Computed values

CoRu3 (C2/m) / HSE12s / lowest optical phonon frequency at Γ (imaginary shown as negative) 110.4 cm-1